According to r2SCAN+rVV10, the (21-30) facet of CsBiO3 (cesium bismuth oxide) (P6_3/mmc) has a surface energy of 0.31 J/m2.
At the r2SCAN+rVV10 level, the (112) facet of GeMg3Se4 (P4/nmm) shows a surface energy of 0.47 J/m2.
At the DFT (r2SCAN) level, the (110) facet of AlAs4GaGeHg (I-4) shows a surface energy of 0.63 J/m2.
At the DFT (r2SCAN) level, the (01-18) facet of NbW3 intermetallic (R-3m) shows a surface energy of 3.23 J/m2.
According to DFT (r2SCAN), the (101) surface of marcasite-type RuTe2 (Pnnm) has a surface energy of 0.74 J/m2.
At the r2SCAN+rVV10 level, the (001) facet of S5SeZr3 (Pnma) shows a surface energy of 0.26 J/m2.
At the DFT (r2SCAN) level, the (001) facet of GeHfNbO16YZr4 (P-42m) shows a surface energy of 1.10 J/m2.
At the r2SCAN+rVV10 level, the (110) facet of Sr2PtAu intermetallic (Fm-3m) shows a surface energy of 0.80 J/m2.
According to r2SCAN+rVV10, the (100) facet of AgTe3 (silver telluride) (Im-3m) has a surface energy of 0.37 J/m2.
According to DFT (r2SCAN), the (01-18) surface of Ti5CS4 (R-3m) has a surface energy of 1.67 J/m2.
At the DFT (r2SCAN) level, the (02-21) facet of BaGa3Ge15In5Sr3 (R3) (remark: may be polar) shows a surface energy of 0.73 J/m2.
At the DFT (r2SCAN) level, the (031) facet of C2Ga5GeTa10 (Amm2) shows a surface energy of 2.41 J/m2.
According to DFT (r2SCAN), the (110) facet of WMo2Tc intermetallic (Fm-3m) has a surface energy of 2.97 J/m2.
According to DFT (r2SCAN), the (100) facet of TlBa2NbO6 (thallium barium niobium oxide) (I4/m) has a surface energy of 0.99 J/m2.
According to r2SCAN+rVV10, the (0001) surface of CsPt2S3 (R-3m) has a surface energy of 0.24 J/m2.
According to DFT (r2SCAN), the (111) facet of Ga4GeHfTaZn (Pmm2) has a surface energy of 1.48 J/m2.
At the r2SCAN+rVV10 level, the (101) facet of ordered CuMgHg1.5Cd0.5GaTe5 (C2) shows a surface energy of 0.39 J/m2.
At the r2SCAN+rVV10 level, the (111) surface of TlNbI3Br2Cl (Cc) shows a surface energy of 0.15 J/m2.
At the DFT (r2SCAN) level, the (100) facet of O26SbTa3Zr8 (Pnc2) shows a surface energy of 2.50 J/m2.
At the DFT (r2SCAN) level, the (100) facet of ordered Mg0.5Zn0.5Al2S4 (F-43m) (remark: may be polar) shows a surface energy of 0.83 J/m2.
At the DFT-PBEsol level, the (11-23) surface of LiVO3 (R3c) shows a surface energy of 0.65 J/m2.
According to DFT (r2SCAN), the (321) facet of BeS3 (beryllium sulfide) (I-43m) (remark: perhaps lowered by a distortion) has a surface energy of 0.31 J/m2.
At the r2SCAN+rVV10 level, the (110) facet of O6SbSn2 (P4_2/mnm) shows a surface energy of 0.80 J/m2.
At the r2SCAN+rVV10 level, the (211) facet of tetragonal silver indium sulfide shows a surface energy of 0.68 J/m2.
In the lab, SiC (hexagonal, P63mc) shows a mean surface energy of 3 J/m². At the DFT (r2SCAN) level, the (210) surface of SiC (Pbca) shows a surface energy of 2.75 J/m2.
According to DFT (r2SCAN), the (0001) surface of KTa(BO3)2 (R-3) has a surface energy of 0.34 J/m2.
At the DFT (r2SCAN) level, the (10-10) surface of Sr3TiV2O9 (P-3m1) shows a surface energy of 1.10 J/m2.
At the r2SCAN+rVV10 level, the (10-2) surface of NOF3 (P21/c) shows a surface energy of 0.10 J/m2.
According to DFT (r2SCAN), the (116) facet of chalcopyrite cadmium tin phosphide (I-42d) has a surface energy of 0.74 J/m2.
According to DFT (r2SCAN), the (511) surface of pyrite-type CdSe2 (Pa-3) has a surface energy of 0.37 J/m2.
According to DFT (r2SCAN), the (110) facet of dzharkenite (iron diselenide) (spin polarisation off) has a surface energy of 1.25 J/m2.
At the DFT (r2SCAN) level, the (114) facet of AuIn3Mg2Rh2Ti3 (I-4m2) (remark: may be polar) shows a surface energy of 1.38 J/m2.